DFT results

At the ωB97M-V/SMD//B3LYP-D4 level, the first transition state in the aqueous cleavage of the Ti-N bond of Ti(OOH)(OH)2-NHTi(OH)3 (a cluster model of titanium nitride in peroxide) by H2O2 (keeping its O-O bond) (3 further explicit waters, etchant at 1 mol/L, a path on which the metal first binds the new group; at this point: Ti-O forms) shows a Wiberg bond order between the central Ti and the leaving N of 0.47 and a Wiberg index for the partially formed Ti-O bond of 0.06.
At the DD-r²SCAN level, the S-vacancy pair (SO–VO) in β-gallium oxide (3-fold Ga-coordinated O site (mean distance 1.91 Å) and 3-fold Ga-coordinated O site (mean distance 1.87 Å), total magnetic moment 1 μB for q = +1 and 0 μB for q = 0, metastable configuration for q = +1) (remark: one charge is never the lowest (negative U); the host also self-traps holes; such values missed their lab check) shows a classical (Franck-Condon) emission energy for radiative hole capture at charge 0 of 1.57 eV and an E_abs for hole photoemission to the valence band from q = +1 (vertical) of 4.15 eV.
According to HSE06 on r²SCAN+rVV10 geometries, a freestanding (100)-oriented antipolar Pbca HfO2 thin film with a thickness of 6 cation layers (reference cell for hkl: 10.0 × 5.2 × 5.0 Å, adsorbate loading per face: 2 NH3 per 26 Å²) (remark: not checked against measurements) has a surface formation energy (mean of both faces, relative to the crystal and free NH3 at 0 K) of 0.64 J/m2 and an energy with respect to the bulk monoclinic (P21/c) phase and isolated NH3 at 0 K of 232.5 meV per cation.
According to HSE06 on r²SCAN geometries, an O atom (bonded to 3 In; 3.23 Å from the defect) at an O vacancy holding one H (charge -1; as H on metal; the missing O was bonded to 3 In and 1 Ga; nearest metals Ga at 1.9 Å, In at 2.4 Å, In at 2.6 Å, In at 2.7 Å and In at 3.1 Å) in amorphous In-Ga oxide (In:Ga = 1:1) (remark: such values missed their lab check; a learned potential made the glass; it may ionize in a larger cell; metals trap two of the electrons, and in HSE06 such forms are almost never as stable as charge +1; includes a lasting rearrangement of the glass) has an electric quadrupole coupling constant C_Q of the O-17 nucleus of 5.04 MHz.